DFT results

Crystal	Case	Functional	Remark	Average DOS within approximately ±0.2 eV of the Fermi level [states/eV per atom]
S2 Ti1	sheet, two layers, turned 180°, S over Ti	LDA (VWN)	doubtful	0.169